At the HSE06 on r²SCAN geometries level, an O atom (bonded to 1 In and 2 Ga; 3.02 Å from the defect) at interstitial H (charge +1; as a hydroxyl; nearest metals Zn at 2.6 Å, Ga at 2.7 Å, In at 2.7 Å, Zn at 2.7 Å and Zn at 2.8 Å) in amorphous InGaZnO4 (cooled at 270 K/ps) (remark: such values missed their lab check; a learned potential made the glass) shows a C_Q(¹⁷O) of 4.55 MHz.